| Compound | Symmetry | System | Method | Remark | Result |
|---|---|---|---|---|---|
| C6Cl4O2 | P21/c | -0.75% biaxial strain in the (001) plane | r2SCAN+D3(BJ) | doubtful | hole conductivity effective mass (directional harmonic mean) 2.525 m_0 |
| ZnCa3O | Pm-3m, no. 221 | (110)-plane biaxial strain: +1% | DFT-LDA | - | density of states within about 0.2 eV of the Fermi energy 0.737 states/eV per atom; E_strained − E_unstrained 1.348 meV/atom; ⟨σ∥⟩ (tension positive) 1.128 GPa |
| H2MnO2 | C2/m, no. 12 | (001)-plane biaxial strain: -3% | vdW-DF-C09 | - | net magnetization 0.0 Bohr magnetons per atom |
| Hg6S5Te | R3 | - | MS2 | - | calculated band gap 0.0 eV |
| C12O12Ru4S4 | I-43m | at 4.5 GPa | r2SCAN+rVV10 | - | cell volume per atom 13 Å³ per atom |
| MgCu2Cl4 | C2, no. 5 | - | HSE06 hybrid DFT | doubtful: it includes the strain energy of another functional's geometry | energy relative to the I-42m ordering -0.339 meV/atom |
| AgSnAs | C2 | - | HSE06 hybrid DFT | - | calculated band gap 0.0 eV |
| Cd2BiPS6 | Cmc21 | - | B3LYP | - | calculated band gap 2.4 eV |
| Ti2PbBaO6 | Amm2, no. 38 | under uniaxial strain of +2.4% in the [010] direction | BLYP | - | cell volume per atom 14 Å³ per atom |
| TiRb2ClBr5 | I4mm, no. 107 | - | r2SCAN meta-GGA | - | calculated band gap 1.7 eV |
| Cu2BaO2 | I41/amd, no. 141 | under uniaxial strain of +2% in the [001] direction | AM05 | - | calculated band gap 1.6 eV |
| Ni3CoCa2 | C2/m, no. 12 | - | PBEsol+DMFT | - | largest persistent d-electron local moment in the paramagnet 0.644 Bohr magnetons; maximum equal-time d-shell moment 1.447 Bohr magnetons; quasi-particle mass in units of the bare band mass 1.882 |
| Zr2NbSi2 | P4/mbm | -2.4% uniaxial strain along [110] | SG4 | - | density of states within about 0.2 eV of the Fermi energy 0.410 states/eV per atom; E_strained − E_unstrained 9.064 meV/atom; uniaxial stress (tension positive) -6.795 GPa |
| Co2CaGe2 | I4/mmm, no. 139 | - | DFT (PBEsol) | - | heat of formation -0.5 eV/atom |
| B4NP2As | Pmm2, no. 25 | - | r2SCAN0 | - | calculated smallest direct gap 1.893 eV |
| Ba2IrPdIn4 | Amm2 | - | PET-OMat-S (machine-learned potential) | - | modulus of rigidity (Hill average) 15.91 GPa; VRH-averaged elastic modulus E 42.46 GPa; Poisson's ratio νH in the Hill approximation 0.334; longitudinal acoustic velocity (polycrystalline average) 2.864 km s⁻¹; transverse elastic wave velocity in the polycrystal 1.429 km s⁻¹; Debye temperature ΘD from the average sound velocity 158.2 K |
| ZnCu2SiSSe3 | Cm, no. 8 | - | DFT (PBEsol) | - | min. optical phonon freq. at Γ (imag. as negative) 63.58 cm-1; absorption edge at α = 10 μm⁻¹ 1.845 eV; power reflection coefficient at 589 nm 30.78 %; refractive index at 589 nm 3.366; extinction coefficient at 589 nm 0.625; refractive index at 193 nm 2.215 |
| PdSn | P21/m | - | DFT (PBEsol) | - | density of states within about 0.4 eV of the Fermi energy 0.370 states/eV per atom |
| BiBaO3 | Pm-3m, no. 221 | at 4 GPa | DFT-LDA | - | power reflection coefficient at 589 nm 5.948 %; refractive index at 589 nm 1.627; extinction coefficient at 589 nm 0.135; refractive index at 193 nm 2.387; extinction coefficient at 193 nm 1.290 |
| ordered Hf0.5Zr0.5Si0.5Ge0.5 | P21/m, no. 11 | - | PET-OMat-S (machine-learned potential) | - | min. optical phonon freq. at Γ (imag. as negative) 102.4 cm-1 |
| In2CuKSe4 | I-42m, no. 121 | - | MACE-MPA-0 (machine-learned potential) | - | B0 37 GPa |
| Ba3TiAl2O9 | P-3m1 | - | r2SCAN meta-GGA | - | cell volume per atom 12 Å³ per atom |
| C6Cl2N4S2 | P21/c, no. 14 | at 4 GPa | rVV10 | - | calculated band gap 0.6 eV |
| Cu2ScGeP | I4mm, no. 107 | - | DFT (PBEsol) | - | ρ_calc 6.285 g/cc; average nearest-neighbor distance 2.430 Å; unit cell dimension a 3.744 Å; lattice parameter c 10.39 Å; average Sc-site bond length (16 nearest neighbors) 3.048 Å |